According to ωB97M-V//ωB97X-D3(BJ), gaseous BaI (name: barium monoiodide) has a Ba(6s) character of the attached electron's orbital at the anion's equilibrium geometry of 88 %, an excess-electron orbital weight outside the occupied free-atom shells (relaxed anion) of 9 % and a r_rms (added-electron orbital, anion at its optimized geometry) of 3.2 Å.

At the ωB97M-V//ωB97X-D3(BJ) level, gaseous BaMe (name: methylbarium) shows a Ba(6s) character of the attached electron's orbital at the anion's equilibrium geometry of 86 %, an excess-electron orbital weight outside the occupied free-atom shells (relaxed anion) of 12 % and a r_rms (added-electron orbital, anion at its optimized geometry) of 3.5 Å.